Calculations on monoclinic C11H8HgI3N3O [C2/m, monoclinic] with r2SCAN+rVV10 yield a calculated least direct gap of 2.17 eV and a calculated band gap with spin-orbit coupling of 2.15 eV.

With r2SCAN, we obtain for orthorhombic Y2PdPtAl4 [Amm2, orthorhombic] a mean Bader charge (Y) of 1.65 e, a mean Bader charge (Pd) of -3.24 e, a mean Bader charge (Pt) of -3.99 e and a mean Bader charge (Al) of 0.98 e.

Calculations on tetragonal PtIn4 [I4/mmm, tetragonal] with r2SCAN yield a field gradient Vzz (In) of 14.8 ×10²¹ V/m², a field gradient's asymmetry (In) of 0.13, a quadrupole coupling size (In) of 276 MHz and a highest NQR line (In) of 46.0 MHz.

With r2SCAN, we obtain for tetragonal NiPd4Ag [P4/mmm, tetragonal] a density of 11.2 g/cm³.

Calculations on rhombohedral CdIn2TiO6 [R3, rhombohedral] with r2SCAN yield a nearest neighbours (Ti–O) of 1.92 Å, a nearest neighbours (In–O) of 2.10 Å and a nearest neighbours (Cd–O) of 2.18 Å.

Calculations on Zr2WPd [P4/mmm] with r2SCAN yield a bulk modulus of 157 GPa.

With HSE06, we obtain for Na2TlIrF8 [Cmmm] a calculated band gap of 1.63 eV.

Calculations on monoclinic KV3O8 [P21/m, monoclinic] with r2SCAN with spin–orbit coupling yield a valence spin splitting of 0.00 meV, a valence spin splitting coefficient α of 0.00 eV Å, a conduction spin splitting of 0.00 meV and a conduction spin splitting coefficient α of 0.00 eV Å.